Computed values

Hg5SeTe4 [Imm2]; Stillinger-Weber (force field); minimum optical phonon frequency ω_min at the Γ point (imaginary modes negative): 32.28 1/cm
Cu3RhHf2 [P4mm]; PBEsol; minimum optical phonon frequency ω_min at the Γ point (imaginary modes negative): 76.90 1/cm
ordered TiPtS1.5Se2.5 [Pm], +0.75% uniaxial strain along [001]; rVV10; minimum optical phonon frequency ω_min at the Γ point (imaginary modes negative): -72.83 1/cm
Pt2VS6 [C2/m], on the lattice of SnPt2S6; r2SCAN+D3(BJ) (remark: doubtful: the run may have ended in a false, metastable or unconverged electronic or spin state); minimum optical phonon frequency ω_min at the Γ point (imaginary modes negative): -453.0 1/cm
Rb2AsCl5 [I4mm]; MACE-MPA-0 (machine-learned potential); minimum optical phonon frequency ω_min at the Γ point (imaginary modes negative): 33.69 1/cm
Co2N [Pnnm], +3.6% shear strain between [001] and [100]; PET-OMAD-S (machine-learned potential); minimum optical phonon frequency ω_min at the Γ point (imaginary modes negative): 119.8 1/cm
ZrSi2C3 [Imm2]; PET-OMAD-S (machine-learned potential); minimum optical phonon frequency ω_min at the Γ point (imaginary modes negative): 195.2 1/cm
chalcopyrite InLiTe2, +2.4% biaxial strain in the (110) plane, other dimensions held; r2SCAN; minimum optical phonon frequency ω_min at the Γ point (imaginary modes negative): 47.96 1/cm; one-third of the trace of the high-frequency dielectric tensor: 6.326; directionally averaged long-wavelength refractive index: 2.515
In2Pt [Fm-3m], +1.5% shear strain between [110] and [001]; N12; minimum optical phonon frequency ω_min at the Γ point (imaginary modes negative): 132.5 1/cm
TiV2Co6Sn3 [Immm], at 8 GPa; r2SCAN; minimum optical phonon frequency ω_min at the Γ point (imaginary modes negative): 67.03 1/cm
ordered SrSe0.8Te0.2 [Immm], on the lattice of Ba5Se4Te; PBEsol; minimum optical phonon frequency ω_min at the Γ point (imaginary modes negative): 44.40 1/cm; one-third of the trace of the high-frequency dielectric tensor: 5.258; directionally averaged long-wavelength refractive index: 2.293
HfSSe [P3m1], at 8 GPa; rVV10; minimum optical phonon frequency ω_min at the Γ point (imaginary modes negative): 27.80 1/cm